DFT results

isolated neutral Ar–W diatomic system, lowest potential curve found, separated-atom asymptote set to zero by scalar-relativistic r2SCAN (remark: not checked against measurements; lacks spin-orbit coupling, which matters here) => interaction potential at an internuclear distance of 1 Å 142.5 eV, interaction potential at an internuclear distance of 1.1 Å 93.05 eV, interaction potential at an internuclear distance of 1.2 Å 62.05 eV, interaction potential at an internuclear distance of 1.3 Å 41.72 eV, interaction potential at an internuclear distance of 1.4 Å 28.01 eV, interaction potential at an internuclear distance of 1.5 Å 18.84 eV
dehydrated amorphous SiO2 with 1.4 free OH groups per nm² and strained, exposed Si atoms, reaction O-H* + Ge2H6 → O-GeH2(GeH3)* + H2, simulation cell cross-section 1.45 nm² by optB88-vdW//r2SCAN+rVV10 (remark: r2SCAN+rVV10 missed its lab check on barriers; one patch of a glass that a learned potential made; the slab has a lower form) => activation energy from the adsorbed state 1.90 eV, ETS relative to the separated reactants 1.22 eV
Al_In-H complex near the a-HfO2/a-In3GaZn2O8 interface, in the amorphous In3GaZn2O8, 1.5 Å away from interface 1 by r2SCAN meta-GGA (remark: one site in one model; the passivant doesn't stay bonded at the defect; its depth differs with its charge; not checked against measurements) => binding energy relative to interstitial H 6.3 Å into amorphous In3GaZn2O8, bound positive, Fermi level at the amorphous In3GaZn2O8 valence band edge 0.43 eV, hydrogen binding energy with respect to interstitial H 6.3 Å into amorphous In3GaZn2O8 (positive = bound), Fermi level in the middle of the amorphous In3GaZn2O8 band gap 0.43 eV, EB, positive when bound, relative to interstitial H 6.3 Å deep in amorphous In3GaZn2O8, EF = E_CBM of amorphous In3GaZn2O8 0.43 eV
wurtzite GaN with Ca on 4.17% of the cation sites and Hf on 4.17% of the cation sites, stress-free, one quasi-random Ga44Ca2Hf2N48 cell, uniform polarization reversal through the layered hexagonal structure by r2SCAN meta-GGA (remark: the same calculation in r2SCAN+rVV10 missed its lab check; real films switch at far lower fields) => intrinsic Ec from the steepest slope of the path (forward) 35.5 MV/cm, Ec,int from the path's maximum slope, backward direction 34.4 MV/cm
near-interface Si_C defect in SiO2/4H-SiC(11-20), at a depth of 3.7 Å in the 4H-SiC from interface 2, site bound to 4 Si by r2SCAN meta-GGA (remark: one site in one model; includes a wider rearrangement of the stack; not converged with the cell's size; its depth differs with its charge; the same calculation in HSE06 missed its lab check) => effective correlation energy U for defect charge q = +3 0.17 eV, effective correlation energy U for defect charge q = +2 1.02 eV, effective correlation energy U for defect charge q = +1 -0.93 eV
ZrO2 (space group Pca2_1), zirconium-site palladium (PdZr) by DD-RSH-CAM => nearest-neighbour Pd–O distance, charge state -4 2.04 Å, Pd displacement from the ideal lattice site, charge state -4 1.19 Å
[HfCl(H2O)7]³⁺(aq), CN 8 dodecahedron, mult. = 1 by ωB97M-V/SMD//B3LYP-D4 with 12 explicit outer waters => net IAO charge on the outer-sphere waters 0.91 e
process SiH3F(g) + e⁻ → SiH2F(g) + H⁺(g) + 2e⁻ by r2SCAN-D4//ωB97X-D3(BJ) (remark: not checked against measurements) => thermodynamic energy threshold E_thr at 0 K 17.40 eV
Ru(0001)-(2×2) with 0.25 ML of O in hcp sites, N atom (bonded to 2 H and C, and to Ru of the surface; donating 2 H bonds to O) of intact adsorbed tBuNH2, coverage 0.99 × 10¹⁴ cm⁻² by r2SCAN on r2SCAN+rVV10 geometries => Bader effective charge of nitrogen in the ground state -1.17 e, Bader atomic charge q(N) in the core-hole final state, hole charge counted -1.26 e, number of electrons gained by the adsorbate on core-hole formation from Bader analysis, which overestimates the charge transfer 0.37
silicon interstitial in amorphous W2C, inserted into the largest voids, then relaxed, average over sites by RPBE on r2SCAN geometries (remark: not checked against measurements; a learned potential made the glass; the glass settled further at some sites) => heat of solution relative to bulk Si 0.35 eV
sinoite (Si2N2O), nitrogen–vacancy complex (NO–VO), charge 0, spin 1/2, about Cs symmetry, nucleus: Si with 1 O at 1.63 Å and 3 N at 1.72 Å, 4.16 Å from the atom with the most spin, mean of 2 alike by HSE06 hybrid DFT => integrated spin magnetization in the atom's Voronoi volume 0.004 electrons, net s-electron spin within the atom's projector augmented-wave sphere 0.001 electrons, atomic p spin population ρp (PAW sphere) 0.001 electrons, d contribution to the site's PAW-sphere spin magnetisation 0.001 electrons
MgSiO3 in non-crystalline form, reaction Mg-O + HF → Mg-F + H-O of one molecule with one Mg-O bond, at one 2.03 Å bond picked as typical, with the attacked Mg bonded to 5 O, and the leaving O to 1 Si and 2 Mg at angles of 121° and 124° to the bond, in the product by r2SCAN+rVV10 (remark: a learned potential made the glass; other bonds change too; the molecule falls apart with no barrier; the attacked bond doesn't fully break) => interatomic distance from the attacked Mg center to the leaving-group O 2.06 Å, distance of the molecule's fluorine atom from the attacked magnesium atom 2.17 Å, r(F_mol···H_transferred) 1.35 Å, O(leaving)–H(transferred) distance 1.02 Å
Fe_Ga accompanied by added H near the interface of an a-SiO2 layer on a-InGaZnO4 (model #2), in the amorphous InGaZnO4, 4.1 Å away from interface 1 by HSE06 hybrid DFT (remark: one site in one model; not checked against measurements) => hydrogen binding energy with respect to interstitial H 5.0 Å into amorphous InGaZnO4 (positive = bound), Fermi level in the middle of the amorphous InGaZnO4 band gap 0.31 eV, EB, positive when bound, relative to interstitial H 5.0 Å deep in amorphous InGaZnO4, EF = E_CBM of amorphous InGaZnO4 0.31 eV
SiCl4 on the (111) surface of rhodium by detailed balance with unit sticking on optB88-vdW//rev-vdW-DF2 (remark: the same calculation in rev-vdW-DF2 missed its lab check on binding energies) => desorption rate constant at 200 °C, log10(k/s⁻¹) 9.2, desorption rate constant at 300 °C, log10(k/s⁻¹) 10.2, desorption rate constant at 400 °C, log10(k/s⁻¹) 10.9
the gas-phase reaction MoOCl4 + Si(OH)(OSiH3)3 → Mo(OSi(OSiH3)3)(OH)Cl4, second reactant: a molecular model of a lone silanol; surface modeled: silica by ωB97X-D3(BJ) => charge on the molybdenum centre in the product by Hirshfeld partitioning 0.86 e
reaction TaCl5(g) + 5/3 (CH3)3CNH2(g) → TaN(s) + 5/3 CH3C(CH2)CH3(g) + 1/3 N2(g) + 5 HCl(g) by optB88-vdW//rev-vdW-DF2 (remark: this method missed its lab check, putting depositions too far uphill) => ΔE_elec of reaction 4.04 eV, Gibbs free energy change at 200 °C for gaseous reactants and products each at 1 bar 0.57 eV, Gibbs free energy change at 300 °C for gaseous reactants and products each at 1 bar -0.01 eV, Gibbs free energy change at 400 °C for gaseous reactants and products each at 1 bar -0.61 eV